BeNa2GeS4 in I-4 by HSE => ΔH<sub>f</sub> -0.97 eV per atom